Computed values

ordered LaTa₀.₅Nb₁.₅Ru₃ (#107) was studied in r2SCAN (remark: doubtful: the cell and its end members may not have kept one structure), where its excess enthalpy over a mechanical mixture of P4/mmm LaNb₂Ru₃ and P4/mmm LaTa₂Ru₃ equals -1.282 meV per atom.